| Crystal | Symmetry | Theory | Shear modulus G [GPa] | Young modulus [GPa] | observed |
|---|---|---|---|---|---|
| niobium dioxide | C2/m | r²SCAN+rVV10 | 106 | 273 | NbO2 (tetragonal, I41/a): shear modulus 97.7 GPa (298 K, Hill average from single-crystal constants, ultrasonic pulse) |
| MnZnAl2Sb2Te2 | R3m | r²SCAN+rVV10 | 23 | 60 | - |
| lithium nickel oxide (LiNi6O7) | R-3 | r²SCAN | 93 | 241 | - |
| Ba3AlN3 | P-1 | r²SCAN | 19 | 49.4 | - |